Simulation summary

Q: What does PBEsol give for SrAg₂GeS₃Se (space group P2₁)?
A: The calculated bandgap is 0.23 eV.

Q: What does WC give for BeZnTe₂ (space group P4̄m2)?
A: The cell volume per atom is 24.8 Å^3/atom.

Task: estimate the AK13 result for ordered In₀.₅Al₀.₅As (space group P3m1).
Answer: hole effective mass (harmonic mean over directions) 0.293 m0

Task: estimate the optPBE-vdW result for Al5PtCo2 (space group I4/mmm).
Answer: bulk modulus B0 142 GPa